| compound | space group | method | remark | energy of formation [eV per atom] | expt. |
|---|---|---|---|---|---|
| Ga<sub>7</sub>Al<sub>3</sub> | C2/m | PBEsol | - | 0.0 | - |
| LaHfRh<sub>2</sub> | P4/mmm | PBEsol | - | -0.7 | - |
| Pd<sub>2</sub>Au<sub>3</sub>In<sub>8</sub> | Cmmm | LDA | - | -0.3 | - |
| LaRuSi2 | P21/m | HSE06 | doubtful: it includes the strain energy of another functional's geometry | -1.0 | - |
| Mg<sub>8</sub>Pt<sub>2</sub>Ni | C2/m | WC | doubtful: it includes the strain energy of another functional's geometry | -0.4 | - |
| ScZrRuIr | F-43m | optB88-vdW | doubtful: it includes the strain energy of another functional's geometry | -0.9 | - |
| diindium pentatelluride(II) | - | MS-PBEl | doubtful: it includes the strain energy of another functional's geometry | -0.2 | In2Te5 (phase not stated): formation enthalpy = -175.3 kJ/mol (298.15 K) |
| Ba<sub>4</sub>Ca<sub>5</sub>Se<sub>3</sub>Te<sub>6</sub> | C2 | PBEsol | - | -1.8 | - |